Calculated properties

Calculations on a Li_In center in zinc-blende InP (charge -2, atom: P with 1 Li at 2.43 Å and 3 In at 2.52 Å, 2.4 Å from the defect) with r2SCAN ΔSCF (remark: such values missed their lab check, which had only other elements; one k-point can split like atoms by about 0.3 eV) yield a P 2p binding energy shift with respect to the pristine bulk of -1.02 eV, an initial-state component of the phosphorus 2p XPS chemical shift, referenced to the defect-free host of -1.08 eV and a screening contribution to the P 2p binding-energy shift with respect to the pristine crystal of 0.06 eV. With PBEsol ΔSCF on r2SCAN geometries, we obtain for a Hf_Ga center in zinc-blende GaP (charge +1, atom: P with 4 Ga at 2.36 Å, 4.5 Å from the defect) (remark: such values missed their lab check, which had only other elements; one k-point can split like atoms by about 0.3 eV) a P 2p binding energy shift with respect to the pristine bulk of 0.26 eV.